First-principles data

formula  case  functional  remark  ¹⁷O quadrupolar coupling constant C_Q [MHz]  asymmetry parameter η of the electric field gradient tensor
low-density a-InGaZnO4 model with ρ = 4.75 g·cm⁻³  O atom (bonded to 1 In, 1 Ga and 1 Zn at 1.84 to 2.04 Å), defect-free, quenched sample 4  r2SCAN meta-GGA  such values missed their lab check; a learned potential made the glass  4.93  0.45